triclinic Mo<sub>4</sub>Nd<sub>2</sub>O<sub>15</sub> (P-1, #2); r²SCAN; Nd 5d PDOS per atom integrated over occupied states 1.1; occupied Nd 5d band center relative to the valence band maximum -2.74 eV; Mo 4d PDOS per atom integrated over occupied states 3.4; occupied Mo 4d band center relative to the valence band maximum -3.59 eV; O 2p PDOS per atom integrated over occupied states 4.7; occupied O 2p band center relative to the valence band maximum -1.89 eV
Y6Ni2Pd (Immm); r²SCAN; ε<sub>1</sub> at 633 nm -3.2; imaginary part of the relative permittivity at 633 nm 21
cubic InCuPtRh (F-43m, #216); r²SCAN; unscreened free-carrier plasma energy ħω_p 5.14 eV; lowest plasmon energy 16.31 eV; localised surface plasmon Q factor (−ε<sub>1</sub>/ε<sub>2</sub>) for 633 nm light 0.19; total solar absorptance of an opaque surface 42 %; T<sub>lum</sub> (film thickness 10 nm) 26 %; mean imaginary dielectric constant ε₂ due to interband transitions at wavelengths of 800 to 2500 nm 25
tetragonal Au<sub>4</sub>AgPt<sub>4</sub> (I4/mmm, #139); r²SCAN; σ<sub>abs</sub>/V for a small spherical nanoparticle in water at λ = 400–700 nm 18 μm²/μm³; σ<sub>abs</sub>/V for a small spherical nanoparticle in water at λ = 700–1350 nm 4.0 μm²/μm³